First-principles data

tetragonal PbTiO<sub>3</sub>, strained +0.75% in shear between [110] and [001]
functional: r²SCAN
remark: doubtful
electron effective mass: 0.99 m_e

trigonal Sc<sub>3</sub>Cu<sub>3</sub>SeS<sub>5</sub> in No. 157
functional: HISS
electron effective mass: 0.84 m_e

hexagonal Ba<sub>2</sub>TlPCl<sub>2</sub> in No. 187
functional: GGA-PBEsol
electron effective mass: 0.37 m_e

trigonal AlSnO<sub>3</sub> in No. 162
functional: r²SCAN
electron effective mass: 0.35 m_e

CdSiP<sub>2</sub> chalcopyrite, (001) plane strained biaxially by +1.5%, remaining dimensions unchanged
functional: OFR2
electron effective mass: 0.36 m_e

BaSrCu2S2F2 in P4mm
functional: DFT-LDA
remark: doubtful
electron effective mass: 0.51 m_e

orthorhombic C<sub>7</sub>BrF<sub>4</sub>N in No. 33, at 2 GPa
functional: r2SCAN+D3(BJ)
electron effective mass: 2.92 m_e

rhombohedral Ga<sub>2</sub>B<sub>2</sub>P<sub>3</sub>Sb in No. 160, (0001) plane strained biaxially by +4.5%, remaining dimensions unchanged
functional: HSE
electron effective mass: 0.20 m_e

orthorhombic KAlO<sub>2</sub>, -0.8% isotropic strain within the (001) plane
functional: r²SCAN
electron effective mass: 0.43 m_e

AlGaN2 in P-3m1
functional: GGA-PBEsol
electron effective mass: 0.34 m_e

cubic Kr in No. 229
functional: rVV10
electron effective mass: 0.43 m_e
experiment: Kr (solid, Fm-3m): electron mass = 0.5 m_e (from Wannier series of methyl iodide impurity, impurity absorption spectra)

trigonal MgMnTeO<sub>6</sub> in No. 149, at 6 GPa
functional: DFT-LDA
remark: not the ground state
electron effective mass: 0.91 m_e

monoclinic Cs<sub>2</sub>CoSeSF in No. 8, [11-20] axis strained uniaxially by -1%
functional: r2SCAN+rVV10
remark: doubtful
electron effective mass: 0.88 m_e

rhombohedral ZnSnSi<sub>2</sub>O<sub>6</sub> in No. 148
functional: rev-vdW-DF2
electron effective mass: 1.30 m_e

trigonal MgCd<sub>3</sub>SeTe<sub>3</sub> in No. 156
functional: r²SCAN
electron effective mass: 0.14 m_e

orthorhombic Al<sub>2</sub>PAs in No. 31
functional: PBEsol+D3(BJ)
electron effective mass: 0.32 m_e